Calculations on IrSi (space group Pnma) (structure type MnP, lattice parameters b < a < c, [100] tensile test under uniaxial stress conditions) with DFT (r2SCAN) yield a minimum Ir–Ir distance at maximum stress among atoms that are neighbors in the unstrained crystal of 2.98 Å, a longest Ir–Ir bond length at peak stress (bonds as defined in the unstrained crystal) of 2.98 Å, a minimum Si–Si distance at maximum stress among atoms that are neighbors in the unstrained crystal of 2.76 Å, a longest Si–Si bond length at peak stress (bonds as defined in the unstrained crystal) of 2.76 Å, a smallest iridium–silicon separation at maximum stress between atoms that were neighbours at zero strain of 2.4 Å and a length of the longest original Ir–Si bond at the stress maximum of 2.60 Å.